[rev-vdW-DF2] GaSeF (Pnnm): formation energy from the elements = -1.47 eV/atom
[DFT-LDA] PbGe3 (I-42d) (remark: doubtful: it includes the strain energy of another functional's geometry): formation energy from the elements = 0.15 eV/atom
[DFT-LDA] PdNb2S4Se2 (C2/m, No. 12), atomically thin sheet, 1-layer (remark: doubtful: it includes the strain energy of another functional's geometry): formation energy from the elements = -0.90 eV/atom
[GGA-PBEsol] Gd2TaNbO8 (P2, No. 3): formation energy from the elements = -3.30 eV/atom